DFT results

LaTa2Ru3(110) (space group P4/mmm, tetragonal), 8.9-Å-thick slab / r²SCAN / surface energy 2.03 J/m²
CaBi2O4 (space group Fdd2), (010) surface, 8.9 Å film / HISS+SOC (remark: doubtful: it includes the strain energy of another functional's geometry) / surface energy 0.26 J/m²